{"formula": "amorphous InGaZnO4 with a low mass density of 5.24 g cm⁻³", "case": "Zn atom (neighbours O at 1.86, 1.91, 2.02 and 2.24 Å; nearest metal Zn at 2.73 Å; 2.26 Å from the defect) at an O vacancy (charge +1; the missing O was bonded to 2 In and 2 Zn; nearest metals In at 1.8 Å, In at 2.1 Å, Zn at 2.2 Å, Zn at 2.3 Å and Ga at 3.4 Å)", "xc": "DFT-r2SCAN", "remark": "a learned potential made the glass; this form is never the stable one in HSE06", "s-like net spin within the atom's PAW radius [electrons]": -0.002, "spin-up minus spin-down p occupancy of the atom's PAW sphere [electrons]": 0.001, "nd↑ − nd↓ in the atom's PAW sphere [electrons]": 0.011}